Formula  Space group  Theory  Result
FeSi3  No. 11  DFT (r2SCAN)  electric field gradient (EFG) Vzz at iron nuclei 3.78 ×10²¹ V/m²; (Vxx − Vyy)/Vzz at the Fe site 0.94
CaAgAlF6  P-31c  DFT (r2SCAN)  electric field gradient (EFG) Vzz at silver nuclei 4.82 ×10²¹ V/m²; (Vxx − Vyy)/Vzz at the Ag site 0.00; electric field gradient (EFG) Vzz at calcium nuclei 1.84 ×10²¹ V/m²; (Vxx − Vyy)/Vzz at the Ca site 0.00; abs(CQ) for Ca 1.81 MHz; Ca NQR frequency ν_NQR (highest line) 0.389 MHz